Calculated properties

HSE06 predicts that the Si_P defect (4-fold site) in AuKPRb [Amm2] (substitution level 1/8) has a lattice parameter a of 6.532 angstrom, a unit-cell edge length b of 10.14 angstrom, a cell length c of 7.467 angstrom, a mean distance between the dopant and its 2 nearest neighbours of 2.408 angstrom and a volumetric strain based on volume per atom of 1.884 %.